Calculated properties

Calculations on the reaction Ir(acac)3 → C15H20IrO6* + H* (by C-H scission; Ir(acac)3 = tris(acetylacetonato)iridium) at a full inhibitor layer of (dimethylamino)trimethylsilane (bound by SiMe3(NMe2) → SiC5H14N* + ½ H2; 1.9 per nm²), less one molecule per cell, on bare Ru(0001) (1.57 nm² cell, gas at 10 Pa) with transition-state theory on rev-vdW-DF2//r²SCAN+rVV10 (remark: not checked against measurements; with estimated vibrations) yield an Arrhenius activation energy Ea with the adsorbed state as initial state, T = 250 °C of 0.04 eV, a log10[k(250 °C)/s⁻¹] for the adsorbed precursor state reacting of 12.7, a log10(k_rev/s⁻¹) at 250 °C of 9.3 and a log10 of the reactive sticking probability at 250 °C of -0.5.
Calculations on the reaction Co(C5H5)* + H2 → CoH(C5H5)* + H* (with that H on an atom that held the fragment) on a-HfO2 at 6.7 OH nm⁻² with surface-bound O-Co(C5H5)* from the CoCp2 + O-H* ligand-exchange step with cyclopentadiene elimination (10 Pa gas pressure, 1.19 nm² cell) with transition-state theory on rev-vdW-DF2//r²SCAN+rVV10 (remark: not checked against measurements; one patch of a glass that a learned potential made; the precursor's own reaction is doubtful; the reference surface relaxed to a lower form; with estimated vibrations) yield a log10[k(250 °C)/s⁻¹] for the adsorbed precursor state reacting of 3.3.
With transition-state theory on r²SCAN+rVV10, we obtain for the reaction Ru(EtCp)2 → C14H17Ru* + H* (by C-H scission, on the surface's metal atoms; Ru(EtCp)2 = bis(ethylcyclopentadienyl)ruthenium) at a full inhibitor layer of p-toluidine (bound by toluidine → C7H8N* + ½ H2; 5.6 per nm²), less one molecule per cell, on clean TiN(100) (10 Pa gas pressure, 1.78 nm² cell) (remark: not checked against measurements; from a constrained structure, not a true saddle; with estimated vibrations) an Arrhenius activation energy Ea with the adsorbed state as initial state, T = 250 °C of 4.03 eV, a lg(A/s⁻¹) for the forward reaction of the adsorbed reactant, T = 250 °C of 13.5, a log10[k(250 °C)/s⁻¹] for the adsorbed precursor state reacting of -25.3 and a log10 of the reactive sticking probability at 250 °C of -37.6.
Calculations on (cyclopentadienyl)tris(dimethylamido)hafnium adsorbed on α-cristobalite SiO2(101) with 4.9 Si-H per nm² (1.63 nm² cell) with r²SCAN+rVV10 yield a shortest distance from the molecule's Hf to the surface's H of 3.36 Å and a total Bader charge of the adsorbed molecule of 0.01 e.
With transition-state theory on optB88-vdW//r²SCAN+rVV10, we obtain for tris(cyclopentadienyl)lanthanum adsorbed on a full inhibitor layer of aniline (bound by aniline → C6H6N* + ½ H2; 2.7 per nm²) on clean (110) surface of tungsten (10 Pa gas pressure, 1.48 nm² cell) (remark: not checked against measurements; with estimated vibrations) a log10 θeq of the intact molecule at 250 °C, neglecting reactions of -1.1.